Simulation summary

Q: What does r2SCAN meta-GGA give for B on Be's site next to F on O's site in wurtzite BeO [P63mc] (charge -1, C1 symmetry)?
A: The mean distance from B to 2 O neighbours (for the defect's B) is 1.546 Å, the mean distance from F to 2 Be neighbours (for the defect's F) is 1.587 Å and the net spin moment is 1 μB.